At the r2SCAN level, the (010) face of scandium indium selenide (Sc3In2Se6) in C2/m (thickness t = 5.8 Å) shows a surface energy of 0.85 J/m^2. At the r2SCAN level, calcium tin hydride (Ca5Sn3H) in Fmmm shows an a of 11.56 Å, a lattice constant b of 11.56 Å and a c of 14.90 Å. At the SOGGA level, Ti substituting for Mg in rock-salt MgSe in Fm-3m (1 in 16) (remark: doubtful: the moment doesn't fit the electron count, so bands are partly filled on this k-mesh) shows a computed largest spacing between adjacent energy levels near the Fermi level of 1.699 eV and a computed energy separation between the highest filled and lowest empty states of 0.000 eV. Experimentally, undoped MgSe (zinc blende, F-43m) has a band gap of 4.05 eV (300 K). According to SCAN+rVV10, the (101) surface of AuAg5 in P4/mmm (11.2 Å film) (remark: doubtful: it includes the strain energy of another functional's geometry) has a surface energy of 1.32 J/m^2. At the LDA level, Sc3FeRu2Si3 in Amm2 shows a D(E) averaged from about 0.4 eV below to about 0.4 eV above EF of 0.415 states/eV per atom, a spin polarisation near the Fermi level of -1.85 %, a maximum local spin moment of 0.392 μ_B and a ScRuSi–ScFeSi mixing energy (P-62m endmembers as reference) of 0.796 meV atom⁻¹. According to TASK, the (010) face of barium tungsten nitride (BaWN3) in C2/m (thickness t = 7.7 Å) has an IP of 2.49 eV. At the mBEEF level, Pt substituting for Ir in MgMoIr2 in P4/mmm (1 in 16) shows a D(E) averaged from about 0.4 eV below to about 0.4 eV above EF of 0.527 states/eV per atom. According to r2SCAN+D3(BJ)-ATM, V substituting for Ti (5-fold site) in Ti3SiO8 in Cm (1 in 9) (remark: doubtful: it includes the strain energy of another functional's geometry) has a substitution energy of 2.03 eV.